Crystal; System; Method; Remark; A_iso(⁶⁹Ga) [MHz]; Anisotropic part (A∥ − a_iso)/2 of the ⁶⁹Ga hyperfine interaction [MHz]
GaN; In_Ga-Mn_Ga pair, charge +2, spin 1, about C1 symmetry, nucleus: Ga with 4 N at 1.92 to 2.04 Å, 3.19 Å from the atom with the most spin; PBEsol on HSE06 geometries; the isotropic part lacks core polarization; 25.4; 2.32